Calculated properties

formula	symmetry	case	functional	remark	formation energy [eV]
Mg3Zn4S6Se	P1	neutral magnesium vacancy defect (v_Mg) (site 2 of 3), 28-atom cell, from the pure elements	SevenNet-l3i5+D3(BJ) (machine-learned potential)	-	5.46
ordered SrZr0.5Ti0.5O3	I4/m	neutral oxygen vacancy defect (v_O) (6-fold site), 30-atom cell, from the pure elements	MACE-MPA-0 (machine-learned potential)	-	5.65
TiSiC2	P3m1	neutral titanium vacancy defect (v_Ti) (site 3 of 3), 36-atom cell, from the pure elements	r²SCAN	-	7.82
Na7Al3O8	P-1	neutral aluminum vacancy defect (v_Al) (site 3 of 3), 36-atom cell, from the pure elements	MACE-MPA-0+D3(BJ) (machine-learned potential)	-	10.96
TaMo3S8	Pmm2	neutral sulfur antisite on the molybdenum site (S_Mo) (site 2 of 3), 24-atom cell, from the pure elements	PBE+D3(BJ)	-	5.63
Zn3SSeTe	P3m1	neutral native sulfur interstitial (S_i), 36-atom cell, from the pure elements	r2SCAN+rVV10	doubtful: it includes the strain energy of another functional's geometry	1.15
ordered Hf0.75Ti0.25N	Pm-3m	neutral hydrogen in an interstitial position (H_i), 32-atom cell, from the pure elements	SevenNet-l3i5 (machine-learned potential)	-	1.35
SnSi2CGe2	P3m1	neutral silicon vacancy defect (v_Si) (next to 4 Ge), 24-atom cell, from the pure elements	PET-MAD-S 1.6 (machine-learned potential)	-	2.53
ordered Hf0.5Ti0.5C	R-3m	neutral titanium antisite on the hafnium site (Ti_Hf), 28-atom cell, from the pure elements	revPBE	doubtful: it includes the strain energy of another functional's geometry	-0.18
ordered W0.5Mo0.5Te2	P-6m2	neutral tellurium vacancy defect (v_Te) (next to 3 W), 24-atom cell, from the pure elements	PET-MAD-S 1.6 (machine-learned potential)	doubtful: it includes the strain energy of another functional's geometry	2.71
TiTaC	Imma	neutral tantalum vacancy defect (v_Ta), 24-atom cell, from the pure elements	GGA-PBEsol	-	4.29
MgNSe3	-	neutral selenium antisite on the magnesium site (Se_Mg) in a sheet, 30-atom cell, from the pure elements	PET-OMAD-S (machine-learned potential)	-	2.71
4H-zinc sulfide	-	neutral zinc vacancy defect (v_Zn) (site 1 of 2), under +1.6% of biaxial strain in the (0001) plane, 32-atom cell, Zn-rich	GGA-PBEsol	-	4.11
ordered In0.5GaAl0.5O3	R3	neutral indium vacancy defect (v_In), 40-atom cell, from the pure elements	MACE-MPA-0 (machine-learned potential)	-	7.35
Fe6AlAsN2	I-42m	neutral aluminum antisite on the iron site (Al_Fe) (13-fold site), 40-atom cell, from the pure elements	GGA-PBEsol	doubtful: it includes the strain energy of another functional's geometry	0.66
graphite (C)	P63/mmc	neutral C interstitial, 48-atom cell, from the pure elements	AIREBO (force field)	doubtful: it includes the strain energy of another functional's geometry	10.12
TiVO4	Cmmm	neutral vanadium antisite on the titanium site, 24-atom cell, from the pure elements	DFT-LDA	doubtful: it includes the strain energy of another functional's geometry	2.00
β-zirconium nitride chloride	-	neutral oxygen in an interstitial position (O_i), 24-atom cell, from the pure elements	r²SCAN	doubtful: it includes the strain energy of another functional's geometry	1.01
beta-molybdenum disilicide	-	neutral lithium in an interstitial position (Li_i), 27-atom cell, Mo-rich	MACE-MPA-0 (machine-learned potential)	-	3.18
LaGa2	P6/mmm	neutral O interstitial, 24-atom cell, Ga-rich	MACE-MPA-0 (machine-learned potential)	-	-3.98
ordered In0.75Al0.25N	Pm	neutral indium antisite on the aluminum site (In_Al), 32-atom cell, from the pure elements	GGA-PBEsol	-	2.62
KBa3Ru2O9	P63/mmc	neutral ruthenium vacancy defect (v_Ru), 30-atom cell, from the pure elements	MACE-MPA-0+D3(BJ) (machine-learned potential)	-	7.74
In6As5Sb	Pm	neutral indium vacancy defect (v_In) (site 5 of 6), 24-atom cell, from the pure elements	PET-OMAD-S (machine-learned potential)	-	3.16
ordered Cd0.75Mg0.25Se	R-3m	neutral native magnesium interstitial (Mg_i), 32-atom cell, from the pure elements	TPSS	doubtful: it includes the strain energy of another functional's geometry	0.36